Computed values

An In atom (neighbours O at 1.97, 2.01, 2.07 and 2.20 Å; nearest metal Ga at 2.75 Å; 3.32 Å from the defect) at an O vacancy (charge +2; the missing O was bonded to 2 In and 1 Zn; nearest metals Zn at 2.8 Å, In at 2.9 Å, Zn at 3.2 Å, In at 3.3 Å and Ga at 3.6 Å) in amorphous InGaZnO4 with a low mass density of 5.53 g cm⁻³ was studied in LAK ΔSCF on r²SCAN geometries (remark: not checked against measurements; a learned potential made the glass; without the cell's charged background, about 0.2 eV higher per unit of positive charge), where its In 3d BE shift vs. mean In BE of the defect-free film equals 0.15 eV. Within PBEsol ΔSCF on HSE06 geometries, an In atom (bonded to 5 O at 1.98 to 2.24 Å; 2.9 Å from the defect's centre; 0.2 Å into the amorphous SiO2 from the interface) at an O vacancy with added H (charge +1; 0.4 Å into the amorphous SiO2 from the interface) in a stack of amorphous InGaZnO4 capped with amorphous SiO2 (remark: atoms' shifts narrowly missed their lab check; one small model of the interface) is found to have a defect-induced shift in the In 3d binding energy of the same atom of 0.52 eV, an In 3d initial-state shift referenced to the same atom without the defect of 0.61 eV and a ΔEB^final(In 3d), screening term only, vs. the same atom without the defect of -0.09 eV. Within LAK ΔSCF on r²SCAN geometries, an In atom (neighbours O at 2.05, 2.06, 2.13 and 2.14 Å; H at 1.92 Å; nearest metal Zn at 3.06 Å; 1.92 Å from the defect) at an O vacancy holding two H (charge +2; as one H on metal and a hydroxyl; the missing O was bonded to 3 In; nearest metals In at 2.1 Å, In at 2.1 Å, In at 2.3 Å, In at 3.4 Å and In at 3.6 Å) in amorphous indium zinc oxide with an atomic In:Zn ratio of 5:1 (remark: not checked against measurements; a learned potential made the glass; includes a lasting rearrangement of the glass; without the cell's charged background, about 0.2 eV higher per unit of positive charge) is found to have an In 3d BE shift vs. mean In BE of the defect-free film of 0.10 eV. A metal with a share of the trapped electrons at interstitial H (charge -1; with two electrons trapped on metals) in amorphous oxide with a metal composition of In:Ga:Zn = 10:1:1 was studied in r²SCAN ΔSCF (remark: not checked against measurements; a learned potential made the glass; without the cell's charged background, about 0.2 eV higher per unit of positive charge; most sites may ionize in a larger cell; some sites aren't minima in HSE06; most sites include a lasting rearrangement of the glass; most sites are probably less stable than at charge +1), where its average In 3d binding energy shift for 23 sites occupied by In, with respect to the In average in the defect-free film equals -0.34 eV, its ΔEB(In 3d) relative to the In average in the defect-free film (minimum of 23 In sites) equals -0.90 eV, its highest In 3d core-level shift among 23 In sites, relative to the mean In 3d binding energy of the defect-free film equals -0.08 eV, its mean shift in In 3d core-electron binding energy (ΔCEBE) across the 7 sites whose first coordination shell is 3 O, measured from the In average in the defect-free film equals -0.43 eV and its mean shift in In 3d core-electron binding energy (ΔCEBE) across the 14 sites whose first coordination shell is 4 O, measured from the In average in the defect-free film equals -0.28 eV. Within LAK ΔSCF on r²SCAN geometries, an In atom (with a share of the trapped electrons; neighbours O at 2.06, 2.09 and 2.24 Å; nearest metal Ga at 2.66 Å; 3.84 Å from the defect) at an O vacancy holding one H (charge -1; as H on metal; the missing O was bonded to 2 In and 1 Ga; nearest metals Ga at 1.7 Å, In at 2.1 Å, Zn at 2.7 Å, In at 3.4 Å and Zn at 3.5 Å) in amorphous oxide with a metal composition of In:Ga:Zn = 4:2:3 (remark: not checked against measurements; a learned potential made the glass; it may ionize in a larger cell; metals trap two of the electrons, and in HSE06 such forms are almost never as stable as charge +1; includes a lasting rearrangement of the glass; without the cell's charged background, about 0.2 eV higher per unit of positive charge) is found to have an In 3d BE shift vs. mean In BE of the defect-free film of -0.61 eV. Within HSE06 ΔSCF, an In atom (bonded to 4 O at 2.02 to 2.06 Å; 3.6 Å from the defect's centre; 2.7 Å into the amorphous In2O3 from the interface) at an O vacancy with added 2 H (charge +4; 0.3 Å into the amorphous In2O3 from the interface) in a stack of amorphous HfO2 on amorphous In2O3 (remark: atoms' shifts narrowly missed their lab check; one small model of the interface; includes a wider rearrangement of the stack; atoms move off their sites; the passivant doesn't stay bonded at the defect) is found to have a defect-induced shift in the In 3d binding energy of the same atom of 0.70 eV. An In atom (neighbours O at 2.10, 2.14, 2.19, 2.20, 2.22 and 2.30 Å; nearest metal Zn at 2.96 Å) in amorphous oxide with a metal composition of In:Ga:Zn = 1:1:2 (defect-free quenched configuration #1) was studied in HSE06 ΔSCF on r²SCAN geometries (remark: not checked against measurements; a learned potential made the glass), where its In 3d BE shift vs. mean In BE of the defect-free film equals -0.32 eV. An In atom (neighbours O at 2.11, 2.21, 2.22, 2.23, 2.45 and 2.51 Å; H at 1.92 Å; nearest metal In at 3.33 Å; 1.92 Å from the defect) at an O vacancy holding one H (charge -1; as H on metal; the missing O was bonded to 3 In; nearest metals In at 1.8 Å, In at 1.9 Å, In at 2.2 Å, In at 3.5 Å and In at 3.5 Å) in amorphous-phase In2O3 was studied in LAK ΔSCF on r²SCAN geometries (remark: not checked against measurements; a learned potential made the glass; it may ionize in a larger cell; metals trap two of the electrons, and in HSE06 such forms are almost never as stable as charge +1; without the cell's charged background, about 0.2 eV higher per unit of positive charge), where its In 3d BE shift vs. mean In BE of the defect-free film equals -0.02 eV. An In atom (with a share of the trapped electrons; neighbours O at 2.15, 2.21, 2.21 and 2.56 Å; nearest metal Ga at 2.59 Å; 3.85 Å from the defect) at an O vacancy holding one H (charge -1; as H on metal; the missing O was bonded to 3 Ga; nearest metals Ga at 1.8 Å, Ga at 1.9 Å, Ga at 2.2 Å, Ga at 3.3 Å and Ga at 3.9 Å) in amorphous indium gallium oxide with an atomic In:Ga ratio of 1:5 was studied in HSE06 ΔSCF on r²SCAN geometries (remark: not checked against measurements; a learned potential made the glass; metals trap two of the electrons, and in HSE06 such forms are almost never as stable as charge +1; without the cell's charged background, about 0.2 eV higher per unit of positive charge), where its In 3d BE shift vs. mean In BE of the defect-free film equals -0.50 eV. Within r²SCAN ΔSCF, an In atom (with a share of the trapped electrons; neighbours O at 2.14, 2.17, 2.20 and 2.34 Å; nearest metal Ga at 2.73 Å; 1.45 Å from the defect) at an O vacancy (charge 0; the missing O was bonded to 2 In, 1 Ga and 1 Zn; nearest metals In at 1.4 Å, Ga at 1.7 Å, Zn at 2.5 Å, In at 2.5 Å and In at 3.7 Å) in amorphous oxide with a metal composition of In:Ga:Zn = 3:1:1 (remark: not checked against measurements; a learned potential made the glass) is found to have an In 3d BE shift vs. mean In BE of the defect-free film of -0.20 eV. An In atom (with a share of the trapped electrons; neighbours O at 2.09, 2.26, 2.29 and 2.35 Å; nearest metal Ga at 2.75 Å; 3.53 Å from the defect) at interstitial H (charge -1; as a hydroxyl; nearest metals In at 2.6 Å, Ga at 2.8 Å, Ga at 2.8 Å, In at 2.9 Å and Ga at 3.0 Å) in amorphous indium gallium oxide with an atomic In:Ga ratio of 3:1 was studied in HSE06 ΔSCF on r²SCAN geometries (remark: not checked against measurements; a learned potential made the glass; it may ionize in a larger cell; metals trap two of the electrons, and in HSE06 such forms are almost never as stable as charge +1; without the cell's charged background, about 0.2 eV higher per unit of positive charge), where its In 3d BE shift vs. mean In BE of the defect-free film equals -0.75 eV. Within r²SCAN ΔSCF, an In atom (with a share of the trapped electrons; neighbours O at 2.14, 2.24, 2.27 and 2.31 Å; nearest metal Zn at 2.80 Å; 2.67 Å from the defect) at interstitial H (charge -1; as a hydroxyl; nearest metals In at 2.3 Å, Zn at 2.4 Å, In at 2.5 Å, Zn at 2.5 Å and In at 2.7 Å) in amorphous oxide with a metal composition of In:Ga:Zn = 4:1:1 (remark: not checked against measurements; a learned potential made the glass; it may ionize in a larger cell; metals trap two of the electrons, and in HSE06 such forms are almost never as stable as charge +1; without the cell's charged background, about 0.2 eV higher per unit of positive charge) is found to have an In 3d BE shift vs. mean In BE of the defect-free film of -0.64 eV. An In atom (neighbours O at 2.06, 2.15, 2.17, 2.37 and 2.44 Å; H at 1.81 Å; nearest metal Zn at 3.13 Å; 1.81 Å from the defect) at an O vacancy holding two H (charge 0; as two H on metals; the missing O was bonded to 4 In; nearest metals In at 2.1 Å, In at 2.2 Å, In at 2.7 Å, In at 3.0 Å and In at 3.5 Å) in amorphous In-Zn oxide (In:Zn = 2:1) was studied in HSE06 ΔSCF on r²SCAN geometries (remark: not checked against measurements; a learned potential made the glass; the structure isn't a minimum in HSE06), where its In 3d BE shift vs. mean In BE of the defect-free film equals -0.45 eV. An In atom (neighbours O at 2.02, 2.06, 2.15, 2.22 and 2.53 Å; nearest metal Ga at 2.98 Å; 3.55 Å from the defect) at interstitial H (charge +1; as a hydroxyl; nearest metals Ga at 2.3 Å, Ga at 2.5 Å, Zn at 2.6 Å, In at 2.7 Å and Zn at 3.2 Å) in amorphous oxide with a metal composition of In:Ga:Zn = 2:2:1 was studied in HSE06 ΔSCF on r²SCAN geometries (remark: not checked against measurements; a learned potential made the glass; without the cell's charged background, about 0.2 eV higher per unit of positive charge), where its In 3d BE shift vs. mean In BE of the defect-free film equals 0.73 eV. Within LAK ΔSCF on r²SCAN geometries, a metal with a share of the trapped electrons at interstitial H (charge -1; with two electrons trapped on metals) in amorphous oxide with a metal composition of In:Ga:Zn = 1:1:4 (remark: not checked against measurements; a learned potential made the glass; without the cell's charged background, about 0.2 eV higher per unit of positive charge; some sites may ionize in a larger cell; some sites aren't minima in HSE06; some sites include a lasting rearrangement of the glass; most sites are probably less stable than at charge +1) is found to have an average In 3d binding energy shift for 16 sites occupied by In, with respect to the In average in the defect-free film of -0.53 eV, a ΔEB(In 3d) relative to the In average in the defect-free film (minimum of 16 In sites) of -0.84 eV, a highest In 3d core-level shift among 16 In sites, relative to the mean In 3d binding energy of the defect-free film of -0.13 eV, a mean shift in In 3d core-electron binding energy (ΔCEBE) across the 8 sites whose first coordination shell is 3 O, measured from the In average in the defect-free film of -0.51 eV and a mean shift in In 3d core-electron binding energy (ΔCEBE) across the 7 sites whose first coordination shell is 4 O, measured from the In average in the defect-free film of -0.55 eV. Within HSE06 ΔSCF on r²SCAN geometries, an In atom (neighbours O at 2.05, 2.09, 2.12, 2.20 and 2.22 Å; nearest metal Ga at 3.10 Å) in amorphous indium gallium oxide with an atomic In:Ga ratio of 2:1 (defect-free quenched configuration #2) (remark: not checked against measurements; a learned potential made the glass) is found to have an In 3d BE shift vs. mean In BE of the defect-free film of -0.01 eV.